Calculated properties

- tetragonal YRhNiB<sub>2</sub>C (100) surface (space group I-4m2), 3.6 Å film: TM (remark: doubtful: it includes the strain energy of another functional's geometry) surface energy γ 2.50 J m-2